Calculated properties

According to DFT-HSE06, ScHf<sub>4</sub>TaO<sub>12</sub> (space group No. 35) has a ΔE<sub>f</sub> of -3.5 eV/atom.

According to DFT-PBEsol, CuIn<sub>31</sub>P<sub>31</sub>I (space group No. 160) has a ΔE<sub>f</sub> of -0.2 eV/atom.

At the DFT-r2SCAN level, Na<sub>3</sub>CrO<sub>4</sub> (space group No. 111) shows a ΔE<sub>f</sub> of -2.0 eV/atom.

According to DFT-r2SCAN, Co<sub>4</sub>Pt<sub>3</sub> (space group No. 65) has a ΔE<sub>f</sub> of -0.1 eV/atom.